Calculated properties

| crystal | system | theory | valence band maximum below the vacuum level [eV] |
|---|---|---|---|
| TlBiTe2 | (11-20) film, about 11 Å thick | r2SCAN+rVV10 | 4.39 |
| thortveitite-type Cd2As2O7(110) slab | 5.5 Å thin film | HSE06@PBE | 8.87 |